Computed values

compound	system	functional	remark	core-level O 1s binding-energy shift (relative to its element's mean in the defect-free film) [eV]
a-InGaZnO4	O atom (neighbours Ga at 1.94 Å (which has 4 O), Zn at 1.98 Å (5 O), In at 2.16 Å (6 O), In at 2.17 Å (6 O); 2.43 Å from the defect) at interstitial H (charge -1; as H on metal; nearest metals Ga at 1.6 Å, Zn at 1.8 Å, Ga at 2.9 Å, In at 3.0 Å and Ga at 3.2 Å)	r2SCAN ΔSCF	not checked against measurements; a learned potential made the glass; usually not the lowest form at this charge; without the cell's charged background, about 0.2 eV higher per unit of positive charge	-0.11